Simulation summary

According to M06-SX, PbHgSe2 (P4/mmm) has a computed band gap of 0.00 eV.
At the GW (G₀W₀@r²SCAN) level, AgHgSI (Pmma) ((001)-plane biaxial strain: +1.6%) shows a computed band gap of 2.40 eV.